First-principles data

PBE+D3 predicts that B$_{2}$NP (#156) (remark: doubtful: it includes the strain energy of another functional's geometry) has a formation energy of 0.0 eV per atom.